Compound, System, Functional, Remark, Area-normalised count of contacts from film oxygen to electrode silicon [per nm²], Minimum distance between O in the film and Si in the electrode [Å], Mean contact distance between the film's oxygen and the electrode's silicon atoms [Å], Area-normalised count of contacts from film zirconium to electrode silicon [per nm²], Minimum distance between Zr in the film and Si in the electrode [Å], Mean contact distance between the film's zirconium and the electrode's silicon atoms [Å]
a shorted capacitor of monoclinic (P21/c) ZrO2 (001) between Si-ended CoSi2(001) electrodes, "8 cation planes thick, clamped to the polar phase's lattice, twofold axis a along the polar phase's long axis, fluorite-type CoSi2 strained to fit the film, abrupt single-domain model, at the wider of its two interfaces", r²SCAN+rVV10, not checked against measurements; the film reconstructed here, 7.5, 1.71, 1.72, 26.3, 2.96, 3.15